Formula	System	Functional	Shortest bond from adsorbate N to surface Rh [Å]	N-H bond length within the adsorbate [Å]
NH adsorbed on Rh(111) precovered with 13.9 F per nm²	1.01 nm² cell	rev-vdW-DF2	1.90	1.04